r2SCAN+rVV10 predicts that a slab model of the orthorhombic Pca21 Hf₀.₅Zr₀.₅O₂ (101) surface (free-standing, 8 cation layers) (polarization along the c axis, alternating Hf/Zr layers, coverage of 3 HCl per 37 Å² on each surface) (remark: not checked against measurements; the bare film is only metastable; it may have no barrier to the lower form; sensitive to the arrangement of H; only metastable) has a change in ionisation energy from the bare film (from the bulk band edge, mean of both faces) of 2.11 eV. r2SCAN+rVV10 predicts that a nonpolar o-phase (Pbcn) HfO₂ (101) film with 8 layers of metal ions and vacuum on both sides (hkl in the 4.9 × 5.7 × 5.2 Å cell setting, 2 H₂O/41 Å² adsorbed on each face) (remark: not checked against measurements; the bare film is only metastable; sensitive to the arrangement of H) has a change in ionisation energy from the bare film (from the bulk band edge, mean of both faces) of -0.10 eV.